* 1T-niobium(IV) selenide, +5.4% shear strain between [11-20] and [0001]: vdW-DF-cx lowest optical phonon at the zone centre (negative if imaginary) 147.4 cm⁻¹
* orthorhombic Sc3Zr3Ru3CuPt2 [Imm2]: DFT-LDA density of states within about 0.4 eV of the Fermi level 0.613 states/eV per atom
* orthorhombic OsPt5 [Cmmm]: HSE energy of formation 0.10 eV/atom
* hexagonal TiRhAs [P-62m]: GGA-PBEsol lowest optical phonon at the zone centre (negative if imaginary) 79.10 cm⁻¹
* orthorhombic WNbCN [Pmma]: DFT-LDA (remark: doubtful: it includes the strain energy of another functional's geometry) energy of formation -0.77 eV/atom
* hexagonal ordered Mg0.5Cd1.5Pd [P6/mmm]: GGA-PBEsol volume 19.6 Å³/atom
* triclinic SnC2N2Se2 [P-1]: rVV10 shear modulus (Hill average) 7.66 GPa, Young's modulus (Hill average) 20.07 GPa, Poisson's ratio (Hill average) 0.310
* monoclinic K3Tl2InO6 [C2/m]: GGA-PBEsol shear modulus (Hill average) 39.56 GPa, Young's modulus (Hill average) 102.9 GPa, Poisson's ratio (Hill average) 0.301, longitudinal speed of sound in a polycrystal 4.545 km/s, transverse speed of sound in a polycrystal 2.426 km/s
* orthorhombic Ti2MnIn [Cmmm]: BEEF-vdW volume 16.3 Å³/atom
* trigonal ordered In0.75Al0.25P [P3m1]: DFT-LDA volume 23.6 Å³/atom
* cubic CaZrF6 [Fm-3m]: QSGW calculated smallest direct gap 13.29 eV
* orthorhombic Ti2CuAl [Pmmm]: GGA-PBEsol calculated band gap 0.00 eV
* Al5P3As2 [Imm2]: GGA-PBEsol energy of formation -0.51 eV/atom
* K2Mg3GeP4 [C222]: EV93 (remark: doubtful) hole mass (harmonic mean over directions) 0.861 m_e
* hexagonal Hf4AuN2S [P-6m2]: optB88-vdW calculated band gap 0.00 eV
* orthorhombic ordered W0.375Mo0.625 [Fmmm]: r²SCAN density of states within about 0.2 eV of the Fermi level 0.515 states/eV per atom
* rhombohedral Na3PS3 [R3m]: evGW0@r2SCAN calculated smallest direct gap 4.541 eV
* tetragonal ordered ZnSe0.5S0.5 [P-4m2], 3 + 3 superlattice: DD-r2SCANH calculated band gap 3.22 eV
* orthorhombic BaAgAuGa2 [Imm2]: GGA-PBEsol bulk modulus 66 GPa
* orthorhombic ordered Ba0.75Sr0.25 [Cmmm]: r²SCAN density of states within about 0.2 eV of the Fermi level 1.233 states/eV per atom, Drude plasma energy (mean over directions) 2.417 eV, resistivity times mean free path, ρλ (mean over directions) 31.16 10⁻¹⁶ Ω m²
* rhombohedral NiAuCd2 [R3m]: PET-OMat-S (machine-learned potential) lowest optical phonon at the zone centre (negative if imaginary) 51.53 cm⁻¹
* tetragonal RbK2OCl [P4/mbm]: MACE-MPA-0+D3(BJ) (machine-learned potential) volume 27.8 Å³/atom
* Ca2NiPtN [P4/mmm]: HSE volume 17.5 Å³/atom
* monoclinic BeZn3Hg2S5Se [Cm]: HSE calculated band gap 1.69 eV